r2SCAN predicts that an In atom (bonded to 5 O; 2.62 Å from the defect) at interstitial H (charge -1; as a hydroxyl; nearest metals Ga at 2.3 Å, Ga at 2.4 Å, Zn at 2.4 Å, In at 2.6 Å and Zn at 2.7 Å) in glassy InGaZnO₄ (remark: such values missed their lab check, which had only other elements; a learned potential made the glass; it may ionize in a larger cell; metals trap two of the electrons, and in HSE06 such forms are almost never as stable as charge +1; includes a lasting rearrangement of the glass) has a ¹¹⁵In C_Q of 212 MHz and a quadrupolar asymmetry of 0.84.